First-principles data

Formula	Symmetry	System	Method	Remark	Theoretical energy band gap [eV]
NaLiCuF$_{6}$	P312	-	HSE03	-	0.00
TiFeSi	Pnma	-	HSE06	doubtful	0.32
FeCo$_{4}$Ni$_{3}$(11-20) slab	R3m	6.1 Å film	GAM	-	0.00
Ca$_{4}$SnP(101) slab	P4/mmm	8.2 Å film	PBEsol	-	0.00
Hf4CuGa	P4/mcc	(101) surface, 4.0 Å film	BEEF-vdW	-	0.00
Sc4RhGa3	P4/mmm	(110) surface, 9.3 Å film	r2SCAN	-	0.00
BeAg₂SnS₄	I4̄2m, no. 121	(100) surface, 5.2 Å thick layer	HSE06	-	1.55
Pt$_{4}$Au$_{5}$(110) slab	I4/mmm	6.0 Å film	HSE06	-	0.00